Q: What does r2SCAN give for trigonal Li5Cu2Ge2 (11-20) (P-3m1, No. 164) (remark: on (11−20), O next to Li, H to Ge and Li)?
A: The DFT-r2SCAN reaction barrier for H2O dissociation from the adsorbed molecular precursor is 0.21 eV and the H2O dissociation TS energy (r2SCAN) is -0.82 eV.

Q: What does r2SCAN give for monoclinic Gd24YGa7O48 (11-1) (Cm, No. 8) (remark: may be polar)?
A: The surface formation energy is 1.29 J m⁻².

Q: What does r²SCAN+rVV10 give for orthorhombic GdMg2Ir (Cmcm, No. 63)?
A: The volumetric mass density is 7.72 g/cm3, the formation energy with respect to competing phases is 27 meV per atom, the E_coh per atom is 4.33 eV per atom and the DOS at the Fermi level is 0.54 per eV per atom.

Q: What does rev-vdW-DF2 give for BiSb2Te3 (P-3m1)?
A: The heat of formation is -0.14 eV per atom.

Q: What does r2SCAN give for interstitial F in antiperovskite Sc3InN (Pm-3m)?
A: The F–host binding energy for a single guest atom is 3.36 eV, the volume occupied by a single inserted F atom is 7.0 Å³ and the net spin moment change of the simulation cell after inserting one fluorine atom is 0.00 Bohr magnetons.

Task: estimate the r²SCAN+U+rVV10 result for Ti4VO8 (P1).
Answer: incompressibility 114 GPa

Q: What does G0W0 from r²SCAN (with r²SCAN's spin-orbit coupling added) give for trigonal Ag2InAlO4 (P-3m1, No. 164)?
A: The minimum vertical band gap from one-shot GW with spin-orbit coupling is 3.22 eV and the calculated difference between the direct and fundamental band gaps (G0W0+SOC) is 1.09 eV.

Task: estimate the r²SCAN+U result for monoclinic MgNi15Si8O32 (C2/m, No. 12).
Answer: volume 9.3 Å^3/atom

Task: estimate the r²SCAN+U result for Fe7Si4O16 (P1).
Answer: volumetric mass density 4.20 g/cm3 and formation energy with respect to competing phases 38 meV per atom

Task: estimate the r2SCAN result for tetragonal Ca3YPt4 (I4/mmm, No. 139).
Answer: heat of formation -1.04 eV per atom

Q: What does r2SCAN give for the (101) surface of K2SnTe3 (P-1)?
A: The surface formation energy is 0.12 J m⁻².

Task: estimate the r2SCAN result for monoclinic Cu2SiSe3 (021) (Cc, No. 9) (remark: may be polar).
Answer: surface formation energy 0.42 J m⁻²

Q: What does HSE06 give for NaGaO2 (Pna21)?
A: The calculated E_g (direct) is 4.69 eV and the calculated band-gap energy (incl. SOC) is 4.69 eV.

Task: estimate the r2SCAN result for orthorhombic TbPd2Ge (Pnma, No. 62).
Answer: incompressibility 128 GPa

Q: What does r²SCANh give for triclinic Ba8Pt8Te8SeO47 (P1, No. 1)?
A: The calculated bandgap is 3.10 eV.

Task: estimate the r²SCAN+rVV10 result for a neutral Ag vacancy in Ag2CdSiTeSe3 (Cm).
Answer: vacancy-induced change in total magnetic moment 0.00 Bohr magnetons

Task: estimate the RPBE result for alpha-lithium gallate (11-20).
Answer: RPBE molecular adsorption energy of H2 -0.10 eV

Task: estimate the PBEsol result for L12 FePt3 (Pm-3m).
Answer: G 108 GPa and Young's modulus of elasticity 284 GPa

Task: estimate the r2SCAN result for pyrite-type palladium diarsenide.
Answer: volumetric mass density 7.77 g/cm3, formation energy with respect to competing phases -97 meV per atom, E_coh per atom 3.63 eV per atom and DOS at the Fermi level 0.15 per eV per atom
Experimentally, it has a density of 7.93 g/cm³ (pyrite, single crystal, calculated from the measured unit cell).

Q: What does r2SCAN give for tetragonal PrCu4Ga8 (I4/mmm, No. 139)?
A: The G is 38 GPa and the Young's modulus of elasticity is 101 GPa.

Q: What does r2SCAN give for K6Ti2O7 (P21/c)?
A: The incompressibility is 37 GPa.

Q: What does r²SCAN+rVV10 give for the (010) surface of Sc3SbTe2 (Cmcm)?
A: The vacuum work function is 4.09 eV.

Q: What does r2SCAN give for cubic V2MoRe (331) (Fm-3m, No. 225)?
A: The vacuum work function is 4.29 eV.

Task: estimate the r²SCAN+rVV10 result for orthorhombic ThTaB4 (010) (Cmmm, No. 65).
Answer: surface formation energy 2.64 J m⁻²

Task: estimate the r2SCAN result for tetragonal ScCo2Ni2InSn2 (P-4m2, No. 115).
Answer: G 47 GPa and Young's modulus of elasticity 126 GPa

Task: estimate the HSE06 result for triclinic Y15Ag16InSe32 (P1, No. 1).
Answer: volume 25.0 Å^3/atom

Task: estimate the r2SCAN result for BaIr2Ga2 (Fddd).
Answer: mean E_vac for a set of vacancies 2.22 eV

Q: What does r2SCAN give for SrZnSnSe4 (Ama2)?
A: The ε_elec from r2SCAN is 5.99.

Q: What does r2SCAN give for rhombohedral Mg3In2S6 (R3, No. 146)?
A: The volumetric mass density is 3.01 g/cm3, the formation energy with respect to competing phases is 55 meV per atom and the E_coh per atom is 3.73 eV per atom.

Q: What does r²SCAN+rVV10 give for Gd3TlO (Pm-3m)?
A: The magnetic moment per atom is 0.00 μB per atom.

Q: What does r2SCAN give for hexagonal HfNbGaC (0001) (P6_3mc, No. 186) (slab: large)?
A: The CO adsorption energy (r2SCAN) is -3.026 eV.

Q: What does r²SCAN+rVV10 give for rhombohedral CdAl4P4Se (R3m, No. 160)?
A: The volumetric mass density is 3.24 g/cm3, the formation energy with respect to competing phases is 29 meV per atom and the E_coh per atom is 4.02 eV per atom.